First-principles data

Formula & Symmetry & System & Functional & V/N [A^3/atom] \\
\hline
lead zirconate titanate 50/50 & No. 123 & - & DFT-PBE & 14 \\
Na3LiS4 & P3m1 & -2% biaxial strain in the (0001) plane & DFT (LDA) & 19 \\
GeBiSb3Te7 & No. 156 & under biaxial strain of -1.5% in the (11-20) plane & rev-vdW-DF2 & 31 \\
ZrHfSrBaO6 & No. 47 & uniaxial strain ε = +1% along [001] & DFT-r2SCAN & 14 \\
mercury platinum arsenide HgPtAs2 & No. 160 & - & PW91 & 26 \\
zirconium niobium oxide Zr3Nb2O10 & No. 12 & - & DFT-r2SCAN & 11 \\
Cd4SSe2Te & No. 156 & under biaxial strain of -1% in the (0001) plane & PET-OMat-S (machine-learned potential) & 30 \\
SbAlO3 & No. 99 & at 2 gigapascals & rev-vdW-DF2 & 11 \\